DFT results

gaseous methylaluminium (AlMe), Al atom (bonded to C), isolated molecule | RPBE ΔSCF on r2SCAN+rVV10 geometries (remark: its lab check passed, but lacked some of these elements) | Al 2p3/2 BE shift from Al with 3 bonded Cl neighbors in AlCl3 vapor: -1.59 eV
aqueous cleavage of the Si-H bond of Si(SiH3)(NH2)(OH)-H (a cluster model of silicon with nitrogen) by HF2⁻, 3 further explicit waters, etchant at 1 mol/L, associative path | LC-ωPBE-D3(BJ)/SMD//B3LYP-D4 (remark: this method missed its lab check; the change with temperature is unreliable; probably overstates the barrier, as another protonated group would leave first) | log₁₀(k_TST/s⁻¹) per bond (80 °C, [etchant] = 1 M): 1.7
the reactant complex of the gas-phase ligand exchange WCl6 + AlI3 → WCl5I + AlClI2, singlet | ωB97X-D3(BJ) | molar entropy at 298 K and 1 bar referenced to the isolated reactants: -160.0 J/(mol K) | net Hirshfeld charge on the first reactant moiety: 0.32 e
amorphous phosphosilicate with a 1:8 phosphorus-to-silicon atom ratio (represented by Si32P4O74), reaction P-O + HF → P-F + H-O of one molecule with one P-O bond, at one 1.58 Å bond picked for a low transition state, with the attacked P bonded to 4 O, and the leaving O to 2 P at an angle of 132° to the bond | r2SCAN+rVV10 (remark: barely checked against measurements; the glass is a bond-switching model; other bonds change too; probably about 0.2 eV too low, to judge by coupled cluster on molecules; the highest of 3 saddles; the molecule is no longer intact at the start; the H passes by way of another atom; a higher saddle may lie on the way) | activation energy relative to the molecule's lowest-energy state next to the bond: 0.76 eV